| crystal | symmetry | method | computed band gap [eV] |
|---|---|---|---|
| Cr2Fe3NiPt2 | Fmmm | DFT-r2SCAN | 0.0 |
| Lu2SeS2 | Immm | HSEsol | 2.5 |
| NaMgP | P4/nmm | DFT-r2SCAN | 2.3 |
| Rb2Sr(SeO4)2 | R-3m | DD-r2SCANH with spin-orbit coupling | 8.5 |